Simulation summary

DFT-r2SCAN predicts that an unsupported 3.03-nm-thick nanosheet with (110) faces, made of Cu (No. 225) (thickness 24 ML, temperature 300 K, current direction [1-10]) (remark: not checked against measurements) has a ballistic conductance per unit width G/W of 44.6 G₀/nm, a G_ballistic/A of 1.14 ×10¹⁵ S/m², a ballistic conductance per area normalized to the bulk value of 0.970 and a conductivity relative to bulk at the same constant relaxation time of 0.920.
r²SCAN+rVV10 predicts that a free-standing (001) slab of tetragonal (P42/nmc) Hf0.5Zr0.5O2 with 7 cation layers (indexed with a = 3.6 Å, b = 3.6 Å, c = 5.2 Å, alternating Hf/Zr layers, no adsorbates) (remark: not checked against measurements) has an out-of-plane distance between metal-ion layers 1 and 2, numbered from each free surface and averaged over the two of 2.636 Å, an out-of-plane distance between metal-ion layers 2 and 3, numbered from each free surface and averaged over the two of 2.610 Å and an out-of-plane distance between metal-ion layers 3 and 4, numbered from each free surface and averaged over the two of 2.599 Å.
DFT-HSE06 predicts that Te on O's site in monoclinic HfO2 (P21/c) (in its lowest form at each charge) (remark: not checked against measurements) has a lowest eigenvalue of the elastic dipole tensor in charge state +2, with the Fermi level at the VBM (positive for lattice expansion) of 14.8 eV, a median eigenvalue of P_ij for q = +2 and E_F = E_v (positive = lattice expansion) of 21.1 eV and an elastic dipole tensor, max. principal value (q = +2, E_F at VBM, > 0 for expansion) of 30.9 eV.
LAK ΔSCF on r²SCAN geometries predicts that an In atom (with a share of the trapped electrons; neighbours O at 2.10, 2.33, 2.44 and 2.46 Å; nearest metal Zn at 2.66 Å; 3.22 Å from the defect) at interstitial H (charge -1; as a hydroxyl; nearest metals In at 2.5 Å, Zn at 2.5 Å, In at 2.9 Å, Zn at 3.0 Å and In at 3.2 Å) in amorphous indium gallium zinc oxide with an atomic ratio of In:Ga:Zn = 2:2:1 (remark: not checked against measurements; a learned potential made the glass; metals trap two of the electrons, and in HSE06 such forms are almost never as stable as charge +1; includes a lasting rearrangement of the glass; without the cell's charged background, about 0.2 eV higher per unit of positive charge) has an In 3d XPS binding energy shift vs. the mean over In atoms in the defect-free film of -0.45 eV.
DD-PBE0 on r²SCAN geometries gives an extra Al atom in porous organosilicate glass (SiCOH) with two methyl groups to three Si (charge 0, mean over cells' lowest sites) (remark: not checked against measurements; the glass is a bond-switching model) an incorporation energy relative to an isolated Al atom of -1.14 eV.
r²SCAN ΔSCF on r²SCAN+rVV10 geometries gives a C atom (in C12H31N4W; bonded to 3 H and N; C-N 1.47 Å; one of 2 alike) of reacted W(NtBu)2(NMe2)2 (turned into C12H31N4W (with H from the slab, on O)) on α-quartz SiO2(0001) surface at a geminal hydroxyl coverage of 9.7 nm⁻² (adsorbed at an areal density of 0.70/nm²) (remark: not checked against measurements; other products may be lower) a core-level C 1s binding-energy shift (relative to C bonded to 3 H and N in gaseous W(NtBu)2(NMe2)2) of 0.29 eV, an initial-state part of the C 1s shift (relative to C bonded to 3 H and N in gaseous W(NtBu)2(NMe2)2) of 0.84 eV and a final-state (screening) part of the C 1s shift (relative to C bonded to 3 H and N in gaseous W(NtBu)2(NMe2)2) of -0.55 eV.
PBEsol on HSE06 geometries gives V(C)-N(C) in C (No. 227) (charge -2, spin 1/2, about Cs symmetry, nucleus: C with 4 C at 1.51 to 1.56 Å, 1.51 Å from the atom with the most spin, mean of 2 alike) an A_iso(¹³C) of -6.51 MHz, a ¹³C anisotropic hyperfine parameter b (A∥ = a + 2b) of 1.59 MHz and a ∫(ρ↑ − ρ↓) dV over the atom's Voronoi cell of 0.010 electrons.
r²SCAN-D4//ωB97X-D3(BJ) gives the gas-phase dissociation 1-C4H8 → C2H5 + C2H3 (parent molecule: 1-butene) (remark: not checked against measurements) a BDE at 0 K of 3.85 eV.
LAK on r²SCAN geometries predicts that a Zn atom (bonded to 4 O; 3.14 Å from the defect) at an O vacancy (charge 0; the missing O was bonded to 1 Ga and 2 Zn; nearest metals Ga at 1.4 Å, Zn at 1.8 Å, Ga at 2.9 Å, Zn at 3.1 Å and Ga at 3.8 Å) in low-density a-InGaZnO4 (ρ = 5.53 g/cm³) (remark: such values missed their lab check; a learned potential made the glass) has a C_Q (e²qQ/h) of ⁶⁷Zn of 35.4 MHz.
r²SCAN+rVV10//rev-vdW-DF2 gives the reaction Mo(CH3)F4* → MoF4* + CH3* on Mo(110) (remark: the same calculation in rev-vdW-DF2 missed its lab check) a reaction barrier measured from the adsorbed reactant of 0.62 eV.
rev-vdW-DF2 gives splitting of CH3OH* into co-products CH3* and OH* on the (10-11) face of ruthenium a C–O distance in the transition state, breaking bond of 1.93 Å, a rigid-slab imaginary frequency at the first-order saddle point, given as a positive number of 553 cm-1, a net Bader charge on the adsorbate in the activated complex of -0.21 e and a ZPE correction to E_a,fwd of -0.15 eV.
HSE06-D3(BJ)//r²SCAN+rVV10 predicts that the reaction B(CH3)3(g) → B(CH3)2* + CH3* (dissociative adsorption) at two neighbouring rebonded atoms at a step's foot (bare Si and bare Si) on Si(001)-(2×1) with SB steps having rebonded edges and H passivation away from the reaction site (4.73 nm² surface cell) (remark: r2SCAN+rVV10 missed its lab check on barriers) has an activation energy with respect to the adsorbed reactant of 0.18 eV, a transition-state energy relative to the separated reactants of -0.51 eV and a reverse barrier of 1.91 eV.